{"formula": "germanium dioxide", "sg": "P-3m1", "measured": "GeO2 (phase not stated): formation enthalpy = -131.7 kcal/mol (298 K)", "xc": "r2SCAN+D3(BJ)", "remark": "doubtful: it includes the strain energy of another functional's geometry", "E_form [eV/atom]": -1.7}
{"formula": "Ti3Nb2Cu5", "sg": "P3m1", "xc": "r2SCAN", "E_form [eV/atom]": 0.2}
{"formula": "Sc2In3AlN6", "sg": "Amm2", "xc": "PBEsol", "E_form [eV/atom]": -0.7}
{"formula": "HfZrN2", "sg": "P-6m2", "xc": "r2SCAN+SOC", "E_form [eV/atom]": -1.9}
{"formula": "cubic hafnium oxide", "sg": "Fm-3m", "measured": "HfO2 (phase not stated): formation enthalpy = -271.5 kcal/mol (298 K)", "xc": "r2SCAN", "remark": "doubtful: it includes the strain energy of another functional's geometry", "E_form [eV/atom]": -3.7}
{"formula": "Sr3Hf2NbO9", "sg": "P4/mmm", "xc": "MACE-MPA-0 (machine-learned potential)", "E_form [eV/atom]": -3.3}
{"formula": "spinel zinc indate", "sg": "Fd-3m", "xc": "LDA", "remark": "doubtful: it includes the strain energy of another functional's geometry", "E_form [eV/atom]": -1.7}
{"formula": "Cd2Au2O5", "sg": "P-3m1", "xc": "PBE+D3(BJ)", "E_form [eV/atom]": -0.2}